r2SCAN+rVV10//rev-vdW-DF2 run on Si2H6 adsorbed on Rh(111) precovered with 9.9 F per nm², 1.01 nm² cell (remark: the same calculation in rev-vdW-DF2 missed its lab check on clean surfaces; it may split as it lands; the slab's lower magnetic state isn't used) finished: adsorption energy (negative if bound) = -2.58 eV
ωB97X-D3(BJ) run on gas-phase reaction Hf(NH2)Cl3 + NH3 → Hf(NH2)2Cl2 + HCl finished: Hf-Cl distance (reacting bond in the first reactant) = 2.34 Å, Hf-Cl Mayer bond order (reacting bond in the first reactant) = 1.11, Hirshfeld charge on the Hf in the first reactant = 0.70 e, H-N distance (reacting bond in the second reactant) = 1.01 Å, H-N Mayer bond order (reacting bond in the second reactant) = 1.00
G0W0@ωB97X-D3(BJ)//ωB97X-D3(BJ) run on gaseous Rh(CO)(NH3), name: ammine(carbonyl)rhodium (remark: not checked against measurements) finished: binding energy of occupied level 1 (counted from the highest, with levels of like energy grouped) = 6.6 eV, binding energy of occupied level 2 (counted from the highest, with levels of like energy grouped) = 7.3 eV, binding energy of occupied level 3 (counted from the highest, with levels of like energy grouped) = 8.1 eV, binding energy of occupied level 4 (counted from the highest, with levels of like energy grouped) = 8.4 eV, binding energy of occupied level 5 (counted from the highest, with levels of like energy grouped) = 8.7 eV, binding energy of occupied level 6 (counted from the highest, with levels of like energy grouped) = 9.1 eV
HSE06 run on regular As–As bond with 2 extra H near the interface of As-terminated In0.5Ga0.5As(001) capped by Al2O3, site in In0.5Ga0.5As, distance to interface 2 = 1.2 Å, lower (001) face with As termination, next to Al2O3 (remark: one site in one model; a lower state of another sort isn't counted; not checked against measurements) finished: passivation reaction energy (negative if exothermic) exchanging atoms with H2 molecules (Fermi level at mid-gap of In0.5Ga0.5As) = -0.48 eV
r2SCAN run on amorphous Ga-Zn oxide (Ga:Zn = 5:1), O atom (bonded to 3 Ga; 3.77 Å from the defect) at an O vacancy holding one H (charge +1; as H on metal; the missing O was bonded to 2 Ga and 1 Zn; nearest metals Ga at 2.0 Å, Ga at 2.0 Å, Zn at 2.6 Å, Ga at 3.1 Å and Ga at 3.3 Å) (remark: not checked against measurements; a learned potential made the glass; without the cell's charged background, about 0.2 eV higher per unit of positive charge; with the core hole its sign may differ) finished: initial-state O 1s binding-energy shift (relative to its element's mean in the defect-free film) = 0.60 eV, initial-state O 1s binding-energy shift (relative to the same atom without the defect) = 0.01 eV
RPBE//rev-vdW-DF2 run on adsorbed Mo(CH3NCH2) on the Si-terminated (110) surface of Mo3Si at a preadsorbed Si coverage of 17.7 atoms nm⁻², surface cell area 1.35 nm² (remark: the same calculation in rev-vdW-DF2 missed its lab check on clean surfaces; the surface itself rearranges; the search may have missed a lower arrangement of the layer) finished: formation energy (against Mo(s), CH4(g), NH3(g) and H2(g)) = 2.53 eV, change in adsorption energy from the clean surface (positive if weaker) = -0.62 eV
r2SCAN on HSE06 geometries run on α-Al2O3, complex of a lanthanum atom occupying an aluminum lattice site and a carbon atom occupying an oxygen lattice site, charge -1, spin 1/2, about C1 symmetry, nucleus: O with 4 Al at 1.84 to 2.04 Å, 2.68 Å from the atom with the most spin (remark: in a test radical the isotropic part was over 25% off the all-electron value) finished: isotropic ¹⁷O hyperfine coupling a = -24.7 MHz, axial ¹⁷O hyperfine coupling b (A∥ = a + 2b) = -6.34 MHz
r2SCAN run on Ge, substitutional mercury, ground-state structure at each charge state q (remark: the spin is unsure) finished: relaxation volume (charge 0) = 10.3 Å³, slope of the formation energy with tensile biaxial strain in the (001) plane (charge 0) = -60 meV/%, slope of the formation energy with tensile strain under uniaxial stress along [110] (charge 0, minimum over orientations) = -56 meV/%, slope of the formation energy with tensile strain under uniaxial stress along [110] (charge 0, maximum over orientations) = -3 meV/%
PBEsol run on Ru (P6_3/mmc, hexagonal), W impurity on the (0001) surface, dense-packed B step with triangular microfacets, non-reconstructed (01-19) vicinal with an A-B-A-B step sequence and 10.5 Å mean step spacing, step-bound W_ad, one every 8.1 Å of step finished: height above the unrelaxed step edge = -0.28 Å, offset from the unrelaxed step edge towards the lower terrace = 2.24 Å, shortest W-Ru distance = 2.42 Å
RPBE//rev-vdW-DF2 run on MoOCl4 adsorbed on Si-terminated tetragonal MoSi2(112) precovered with 5.6 I per nm², 1.24 nm² cell (remark: the same calculation in rev-vdW-DF2 missed its lab check on clean surfaces; the surface itself rearranges; the layer rearranges into a higher form than its reference, and a lower one may exist; it may split as it lands; the search may have missed a lower arrangement of the layer; it binds differently on the clean surface) finished: change in adsorption energy from the clean surface (positive if weaker) = 2.30 eV
r2SCAN run on Ni-site W at the coincidence interface of NiAl(110) on O-terminated α-quartz SiO2(0001), solute on an Ni site 0.8 Å from the interface, one per 1.74 nm², 15:8 cell match, 30° rotation, SiO2 strain 2.9% and 0.8% (remark: not checked against measurements; an idealized interface, with no sites tried inside the SiO2; the partner has distorted) finished: segregation energy from a substitutional site in bulk NiAl (negative if bound) = -0.75 eV
RPBE//r2SCAN+rVV10 run on initially clean ZrN(100) after adsorption of 7.2 Br atoms per nm², removal of one surface atom as ZrBr(g), 0.84 nm² surface cell (remark: not checked against measurements; an upper bound) finished: removal energy (at the easiest site found, with any ligands taken from the surface) = 6.35 eV
PBEsol run on H-terminated Si(001)-(2×1), band of the Si-B stretch of BH2 bonded to two Si (mixed with the wag of BH2 bonded to two Si; the higher in wavenumber of 2 such; one mode per cell) at the reacting site after the step BH3(g) + H* → BH2* + H2(g) (at a surface Si atom), cell area 2.4 nm² (remark: not checked against measurements; other bonds also changed, which the equation doesn't show; the product may have lower forms) finished: infrared intensity (per cell, field normal to the surface) = 0.3 km/mol
RPBE on r2SCAN+rVV10 geometries run on Ru/o-Hf0.5Zr0.5O2/Ru stack in short circuit ((111)-oriented Pca2_1 film, (0001)-oriented metal), 6 cation planes thick, ordered alloy, hcp Ru strained to fit the film, abrupt single-domain model, polarization counted from cubic fluorite, with Sn in place of all the outermost cations at its top interface, polarized away from the top interface (remark: the same calculation in HSE06 missed its lab check; the film became distorted at an interface) finished: electron barrier (interface that the polarization points away from) = 2.26 eV, electron barrier (interface that the polarization points toward) = 1.89 eV, hole barrier (interface that the polarization points away from) = 1.82 eV, hole barrier (interface that the polarization points toward) = 2.18 eV
r2SCAN run on non-crystalline In–Ga–Zn oxide with [In]:[Ga]:[Zn] = 2:3:1, O atom (bonded to 2 In, 1 Ga and 1 Zn; to 2 In and 1 Ga without the defect; 1.69 Å from the defect) at an O vacancy holding one H (charge -1; as H on metal; the missing O was bonded to 2 In, 1 Ga and 1 Zn; nearest metals In at 2.1 Å, Zn at 2.1 Å, Ga at 2.3 Å, In at 2.9 Å and Ga at 3.4 Å) (remark: such values missed their lab check; a learned potential made the glass; it may ionize in a larger cell; metals trap two of the electrons, and in HSE06 such forms are almost never as stable as charge +1) finished: quadrupole coupling C_Q of ¹⁷O = 3.51 MHz, field-gradient asymmetry η = 0.43
LDA on PBEsol geometries run on Cu (Fm-3m, cubic), Ge randomly substituted for Cu, 2.9 for every 100 atomic sites of the perfect crystal finished: density of states at the Fermi level = 0.30 states/(eV atom)